Simulation summary

## hexagonal Nb3 S6 V1 (P6₃22, hexagonal)
r²SCAN results
EFG tensor eigenvalue Vzz for V: 1.88 ×10²¹ V/m²
EFG asymmetry (V): 0.00
magnitude of e²qQ/h at the V site: 2.36 MHz
V NQR frequency ν_NQR (highest line): 0.506 MHz
EFG tensor eigenvalue Vzz for S: 2.42 ×10²¹ V/m²
EFG asymmetry (S): 0.12

## triclinic Cl6 S8 W1 (P1̄, triclinic)
r2SCAN+rVV10 results
EFG tensor eigenvalue Vzz for W: -3.15 ×10²¹ V/m²
EFG asymmetry (W): 0.25

## orthorhombic Cu1 K1 Se1 Te2 Zr1 (Cmcm, orthorhombic)
r2SCAN+rVV10 results
EFG tensor eigenvalue Vzz for Te: 7.69 ×10²¹ V/m²
EFG asymmetry (Te): 0.76
EFG tensor eigenvalue Vzz for Se: 5.21 ×10²¹ V/m²
EFG asymmetry (Se): 0.80

## orthorhombic C₂H₆N₂O (P2₁2₁2₁, orthorhombic)
r2SCAN+rVV10 results
EFG tensor eigenvalue Vzz for O: 20.3 ×10²¹ V/m²
EFG asymmetry (O): 0.75
magnitude of e²qQ/h at the O site: 12.6 MHz
O NQR frequency ν_NQR (highest line): 3.47 MHz

## LaZnGe (I41md)
r²SCAN results
EFG tensor eigenvalue Vzz for La: -1.20 ×10²¹ V/m²
EFG asymmetry (La): 0.10
magnitude of e²qQ/h at the La site: 6.00 MHz
La NQR frequency ν_NQR (highest line): 1.28 MHz
EFG tensor eigenvalue Vzz for Zn: 2.65 ×10²¹ V/m²
EFG asymmetry (Zn): 0.26

## Sr4MnTi3O12 (Im-3m)
r2SCAN+U results
EFG tensor eigenvalue Vzz for Sr: -0.74 ×10²¹ V/m²
EFG asymmetry (Sr): 0.00
magnitude of e²qQ/h at the Sr site: 5.47 MHz
Sr NQR frequency ν_NQR (highest line): 0.911 MHz
EFG tensor eigenvalue Vzz for Mn: 0.007 ×10²¹ V/m²
EFG asymmetry (Mn): 0.08

## rhombohedral B2 Ca1 Pt7 Sr2 (R3̄m, rhombohedral)
r²SCAN results
EFG tensor eigenvalue Vzz for Sr: -0.84 ×10²¹ V/m²
EFG asymmetry (Sr): 0.00
magnitude of e²qQ/h at the Sr site: 6.22 MHz
Sr NQR frequency ν_NQR (highest line): 1.04 MHz
EFG tensor eigenvalue Vzz for Ca: 3.57 ×10²¹ V/m²
EFG asymmetry (Ca): 0.00

## tetragonal Ag1 In4 Ir1 (I4/mcm, tetragonal)
r²SCAN results
EFG tensor eigenvalue Vzz for Ag: -11.6 ×10²¹ V/m²
EFG asymmetry (Ag): 0.00
EFG tensor eigenvalue Vzz for In: 13.1 ×10²¹ V/m²
EFG asymmetry (In): 0.93
magnitude of e²qQ/h at the In site: 245 MHz
In NQR frequency ν_NQR (highest line): 37.7 MHz

## monoclinic Al6 Ge1 Hf2 (C2/m, monoclinic)
r²SCAN results
EFG tensor eigenvalue Vzz for Hf: -7.48 ×10²¹ V/m²
EFG asymmetry (Hf): 0.86
magnitude of e²qQ/h at the Hf site: 610 MHz
Hf NQR frequency ν_NQR (highest line): 120 MHz
EFG tensor eigenvalue Vzz for Ge: 20.4 ×10²¹ V/m²
EFG asymmetry (Ge): 0.21

## orthorhombic Al1 Ho2 Si2 (Immm, orthorhombic)
r²SCAN results
EFG tensor eigenvalue Vzz for Al: -1.73 ×10²¹ V/m²
EFG asymmetry (Al): 0.36
magnitude of e²qQ/h at the Al site: 6.14 MHz
Al NQR frequency ν_NQR (highest line): 1.80 MHz
EFG tensor eigenvalue Vzz for Si: 3.32 ×10²¹ V/m²
EFG asymmetry (Si): 0.82

## Y2MgCu3Ga4 (P-4m2)
r²SCAN results
EFG tensor eigenvalue Vzz for Y: 4.95 ×10²¹ V/m²
EFG asymmetry (Y): 0.28
EFG tensor eigenvalue Vzz for Mg: -0.61 ×10²¹ V/m²
EFG asymmetry (Mg): 0.00
magnitude of e²qQ/h at the Mg site: 2.92 MHz
Mg NQR frequency ν_NQR (highest line): 0.877 MHz

## TlMo6O17 (P-3m1)
r2SCAN+U results
EFG tensor eigenvalue Vzz for Tl: -8.82 ×10²¹ V/m²
EFG asymmetry (Tl): 0.01

## Sr2Pd2Al3 (C2/m)
r²SCAN results
EFG tensor eigenvalue Vzz for Sr: -9.53 ×10²¹ V/m²
EFG asymmetry (Sr): 0.60
magnitude of e²qQ/h at the Sr site: 70.3 MHz
Sr NQR frequency ν_NQR (highest line): 11.4 MHz
EFG tensor eigenvalue Vzz for Pd: 8.79 ×10²¹ V/m²
EFG asymmetry (Pd): 0.64

## monoclinic Np1 O6 Ta1 (C2/m, monoclinic)
r²SCAN results
EFG tensor eigenvalue Vzz for Np: 2.88 ×10²¹ V/m²
EFG asymmetry (Np): 0.21
EFG tensor eigenvalue Vzz for Ta: -0.94 ×10²¹ V/m²
EFG asymmetry (Ta): 0.17
magnitude of e²qQ/h at the Ta site: 72.0 MHz
Ta NQR frequency ν_NQR (highest line): 15.4 MHz

## triclinic Cu1 K4 O7 Si2 (P1̄, triclinic)
r2SCAN+U results
EFG tensor eigenvalue Vzz for Cu: -4.94 ×10²¹ V/m²
EFG asymmetry (Cu): 0.43
magnitude of e²qQ/h at the Cu site: 26.3 MHz
Cu NQR frequency ν_NQR (highest line): 13.5 MHz
EFG tensor eigenvalue Vzz for Si: -3.77 ×10²¹ V/m²
EFG asymmetry (Si): 0.56

## tetragonal In1 Pd2 Sc2 (P4/mbm, tetragonal)
r²SCAN results
EFG tensor eigenvalue Vzz for Sc: 2.72 ×10²¹ V/m²
EFG asymmetry (Sc): 0.27
magnitude of e²qQ/h at the Sc site: 14.5 MHz
Sc NQR frequency ν_NQR (highest line): 3.07 MHz
EFG tensor eigenvalue Vzz for Pd: 11.2 ×10²¹ V/m²
EFG asymmetry (Pd): 0.02